crystal & case & theory & remark & result \\
\hline
amorphous In-Zn oxide (In:Zn = 2:1) & Zn atom (bonded to 4 O; 2.93 Å from the defect) at interstitial H (charge -1; as H on metal; nearest metals Zn at 1.6 Å, Zn at 1.8 Å, Zn at 2.9 Å, In at 2.9 Å and In at 3.1 Å) & DFT (r2SCAN) & not checked against measurements; a learned potential made the glass; usually not the lowest form at this charge; without the cell's charged background, about 0.2 eV higher per unit of positive charge; with the core hole its sign may differ & initial-state contribution to the Zn 1s binding energy shift from the average over Zn atoms in the defect-free film -0.47 eV; Zn 1s BE shift (initial state only, same atom, defective minus pristine) 0.00 eV \\
gaseous SbCl2(OtBu)⁻ & doublet, anion of: (tert-butoxo)dichloroantimony & ωB97X-D3(BJ) & - & Hirshfeld charge q(Sb) 0.27 e; partial charge per Cl atom (Hirshfeld) -0.46 e; Hirshfeld charge on the tert-butoxide ligand -0.36 e; Hirshfeld N_α − N_β for the Sb atom 0.80; Hirshfeld ρ_s per Cl atom 0.06; Hirshfeld spin population of the tert-butoxy group 0.09 \\